Simulation summary

Crystal	Symmetry	Case	Theory	Remark	Total energy with respect to the P3m1 configuration with 25% unlike-atom pairs [meV atom⁻¹]
AlGaN2	P3m1	P3m1 ordering, 38% unlike pairs	GGA-PBEsol	-	0.716
In2NP	P3m1	P3m1 ordering, 38% unlike pairs	r2SCAN meta-GGA	-	9.677
Ga2PSb	P3m1	P3m1 order with 12% unlike pairs	HISS+SOC	doubtful: it includes the strain energy of another functional's geometry	-4.010
Cd5Hg3S8	P3m1	P3m1 ordering, 38% unlike pairs	Stillinger-Weber (force field)	-	0.002